{"compound": "TiNb3Ga2", "space_group": "Cmmm", "method": "PET-OMAD-S (machine-learned potential)", "polycrystalline shear modulus in the Voigt-Reuss-Hill approximation [GPa]": 51.28, "Hill-averaged Young's modulus [GPa]": 137.3, "polycrystalline Poisson's ratio ν (Hill average)": 0.339, "polycrystalline longitudinal sound velocity [km s⁻¹]": 5.161, "aggregate shear-wave velocity V_S [km s⁻¹]": 2.550, "θ_D from elastic constants [K]": 335.7}
{"compound": "FeCo6Ni2", "space_group": "Immm", "method": "EAM (force field)", "polycrystalline shear modulus in the Voigt-Reuss-Hill approximation [GPa]": 61.91, "Hill-averaged Young's modulus [GPa]": 165.7, "polycrystalline Poisson's ratio ν (Hill average)": 0.338, "polycrystalline longitudinal sound velocity [km s⁻¹]": 5.386, "aggregate shear-wave velocity V_S [km s⁻¹]": 2.662, "θ_D from elastic constants [K]": 398.5}
{"compound": "KNaCa2Br6 (potassium sodium calcium bromide)", "space_group": "R3", "method": "PET-OMAD-S (machine-learned potential)", "polycrystalline shear modulus in the Voigt-Reuss-Hill approximation [GPa]": 9.68, "Hill-averaged Young's modulus [GPa]": 25.28, "stiffness matrix element C11 [GPa]": 34.08, "stiffness matrix element C12 [GPa]": 19.00, "stiffness matrix element C13 [GPa]": 14.65, "stiffness matrix element C33 [GPa]": 31.65}
{"compound": "HgZnSeTe", "space_group": "P3m1", "method": "Stillinger-Weber (force field)", "polycrystalline shear modulus in the Voigt-Reuss-Hill approximation [GPa]": 19.14, "Hill-averaged Young's modulus [GPa]": 51.25, "stiffness matrix element C11 [GPa]": 76.57, "stiffness matrix element C12 [GPa]": 40.51, "stiffness matrix element C13 [GPa]": 38.93, "stiffness matrix element C33 [GPa]": 88.35}
{"compound": "intermetallic Fe3Pt2Ni7", "space_group": "P-4m2", "method": "MACE-MPA-0 (machine-learned potential)", "polycrystalline shear modulus in the Voigt-Reuss-Hill approximation [GPa]": 100.3, "Hill-averaged Young's modulus [GPa]": 260.3, "stiffness matrix element C11 [GPa]": 303.5, "stiffness matrix element C12 [GPa]": 167.3, "stiffness matrix element C13 [GPa]": 168.6, "stiffness matrix element C33 [GPa]": 312.8}
{"compound": "intermetallic MoPt6Ni5", "space_group": "Immm", "method": "PET-OMat-S (machine-learned potential)", "polycrystalline shear modulus in the Voigt-Reuss-Hill approximation [GPa]": 89.49, "Hill-averaged Young's modulus [GPa]": 236.6, "polycrystalline Poisson's ratio ν (Hill average)": 0.322, "polycrystalline longitudinal sound velocity [km s⁻¹]": 4.639, "aggregate shear-wave velocity V_S [km s⁻¹]": 2.378, "θ_D from elastic constants [K]": 331.9}
{"compound": "La3AlO (lanthanum aluminum oxide)", "space_group": "Pm-3m", "method": "MACE-MPA-0 (machine-learned potential)", "polycrystalline shear modulus in the Voigt-Reuss-Hill approximation [GPa]": 37.32, "Hill-averaged Young's modulus [GPa]": 94.89, "stiffness matrix element C11 [GPa]": 128.0, "stiffness matrix element C12 [GPa]": 39.74, "stiffness matrix element C44 [GPa]": 33.35, "polycrystalline Poisson's ratio ν (Hill average)": 0.271}
{"compound": "Ga2AlAsTe3", "space_group": "Cm", "method": "MACE-MPA-0 (machine-learned potential)", "polycrystalline shear modulus in the Voigt-Reuss-Hill approximation [GPa]": 19.62, "Hill-averaged Young's modulus [GPa]": 49.78, "polycrystalline Poisson's ratio ν (Hill average)": 0.268, "polycrystalline longitudinal sound velocity [km s⁻¹]": 3.528, "aggregate shear-wave velocity V_S [km s⁻¹]": 1.986, "θ_D from elastic constants [K]": 212.3}